RbSbS3(012) [P21, no. 4] / r²SCAN+rVV10 / surface formation energy 0.3 J m-2
Ra5Ga6O14 [Cmc21, no. 36] / r²SCAN / high-frequency dielectric constant ε_∞ (r2SCAN) 3.49
HfVSi [Pnma, no. 62] / r²SCAN (remark: the magnetic order is undecided) / largest atomic magnetic moment 0.27 μB / J_s 0.00 T / absolute spin polarisation at the Fermi level 0.00 % / energy by which FM order is favored over the best competing order 0.0 meV per magnetic atom
ZrIr2 [Fd-3m], (110) surface / r²SCAN (remark: perhaps lowered by a distortion) / surface formation energy 2.2 J m-2
CdSnSb2 [I-42d, no. 122], phosphorus interstitial / the study of a defect (r²SCAN+rVV10, against HSE06's band edges) / defect formation energy E_f (E_F at midgap, most favorable chemical potentials) 2.41 eV / ΔE_f of the interstitial (E_F at mid-gap, μ of the pure element) 2.18 eV
MnFe5Al4 [C2/m, no. 12] / r²SCAN / G 57 GPa / Young's modulus 148 GPa
Cu6Zn3As4S12 [P1, no. 1], neutral sulfur vacancy defect, μ_S at the S-rich limit / r²SCAN / ΔE_f 1.9 eV
Ta2Nb3 [Fmmm, no. 69], nitrogen interstitial / r²SCAN / N binding energy (one added atom) 2.96 eV / ΔV_rel(N_i) 7.3 Å3 / ΔM_tot of the cell on adding one N atom 0.00 μB
BaY2MgO5 [Immm, no. 71] / r²SCAN+rVV10 / incompressibility 141 GPa
Ti3RhC2 [P63/mmc], (10-11) surface / r²SCAN / surface formation energy 2.3 J m-2
double perovskite NaLa2TaO6 / HSE / computed energy gap 5.7 eV
Zr2SnO2 [I4/mmm] / r²SCAN+rVV10 / atomic volume 16 Å³ per atom
CoGe53 [F-43m, no. 216] / r²SCAN / atomic volume 23 Å³ per atom
Cu3ZnN [Pm-3m, no. 221] / r²SCAN / G 38 GPa / Young's modulus 105 GPa
LaNbN2 [P63/mmc, no. 194] / HSE / computed energy gap 0.0 eV
Sr2CaP2 [Cmc21], (130) surface / r²SCAN / surface formation energy 0.6 J m-2